Calculated properties

| formula | space group | functional | remark | energy of mixing ΔE_mix (reference states: ScIn2N3 and ScAl2N3, both in space group Cc) [meV atom⁻¹] |
|---|---|---|---|---|
| ScAlInN3 | Cc | r2SCAN+rVV10 | doubtful: it includes the strain energy of another functional's geometry | 25.95 |